| formula | space group | case | experiment | method | remark | result |
|---|---|---|---|---|---|---|
| Ge1 O8 Si2 Sn1 | Pmmm, No. 47 | +0.75% shear strain between [100] and [001] | - | GGA-PBE | - | hole mass (harmonic mean over directions) 1.540 m_e; energy relative to the unstrained cell 0.182 meV/atom; shear stress 0.798 GPa |
| Sn2Si5Ge7 | Imm2 | Imm2 order with 29% unlike pairs | - | LDA | doubtful: it includes the strain energy of another functional's geometry | formation energy 0.05 eV/atom |
| O5 Ta2 | Pmmn, No. 59 | - | O5 Ta2 (phase not stated): formation enthalpy -2090 kJ/mol (298 K) | GGA-PBE | doubtful: it includes the strain energy of another functional's geometry | formation energy -2.94 eV/atom |
| F6 Hg2 Mg2 O1 | Pmmn, No. 59 | - | - | PBE+D3(BJ) | - | hole mass (harmonic mean over directions) 3.295 m_e |
| Ta1 Ti1 W1 | Imma, No. 74 | - | - | GGA-PBEsol | - | bulk modulus 211 GPa |
| Ge1 O8 Si1 Zr2 | I-4, No. 82 | - | - | GGA-PBEsol | - | volume 10.1 Å³/atom |
| Au1 In1 O1 | Cmme, No. 67 | -3% biaxial strain in the (100) plane, other dimensions held | - | GGA-PBE | - | density of states within about 0.2 eV of the Fermi level 0.104 states/eV per atom |
| A15 Mo3Ga | Pm-3n | -1.5% uniaxial strain along [001] | - | r²SCAN | - | density of states within about 0.2 eV of the Fermi level 0.421 states/eV per atom; energy relative to the unstrained cell 4.444 meV/atom; uniaxial stress, positive in tension -6.170 GPa |
| C1 Hf4 N4 Zr1 | R3m, No. 160 | - | - | SevenNet-l3i5 (machine-learned potential) | without LO-TO splitting | highest zone-center phonon 602 cm-1 |
| Mo3ReS4Te4 | Pm | at 0.5 GPa | - | r2SCAN+D3(BJ) | - | calculated band gap 0.00 eV |
| Ge3 Si5 Ta2 W2 | Pm, No. 6 | +3.6% uniaxial strain along [001] | - | BLYP | - | density of states within about 0.4 eV of the Fermi level 0.279 states/eV per atom |
| Ge1 Ni2 Pd2 Si3 | Pm, No. 6 | - | - | rSCAN | - | density of states within about 0.2 eV of the Fermi level 0.283 states/eV per atom |
| SnSi3Ge4 | Cm | +0.8% biaxial strain in the (001) plane | - | PET-MAD-S 1.6 (machine-learned potential) | - | volume 23.4 Å³/atom |
| alpha-ZrSi | Pnma, No. 62 | -1.6% biaxial strain in the (001) plane | - | PET-MAD-S 1.6 (machine-learned potential) | - | energy relative to the unstrained cell 8.384 meV/atom; mean in-plane stress, positive in tension -4.903 GPa |
| In1 Se1 | - | two-dimensional structure | - | r²SCAN | - | ionization potential 6.22 eV |
| Ag1 Al1 Ru1 W1 | F-43m, No. 216 | - | - | PET-OMAD-S (machine-learned potential) | - | formation energy 0.19 eV/atom |